DFT results

| Formula | Theory | Remark | Elastic modulus [GPa] |
|---|---|---|---|
| a-Fe72Ta13Si15 | DFT (r2SCAN) | a learned potential made the glass | 148.438 |